Calculated properties

crystal  symmetry  system  functional  remark  result
LiPtIn2  Fm-3m  -  DFT-PBE  -  lowest optical phonon at the zone centre (negative if imaginary) 102.2 cm⁻¹
Mg3Cd3S4Se2  Cm  -  AM05  -  mean electron effective mass 0.26 m_e
Ag2CdGeSe4  Aem2  -  PBEsol0  doubtful: it includes the strain energy of another functional's geometry  energy relative to the I-4 order 8.345 meV/atom
NdLa  R-3m  under biaxial strain of -0.75% in the (0001) plane  DFT-PBEsol  -  net magnetic moment 2.02 μB/atom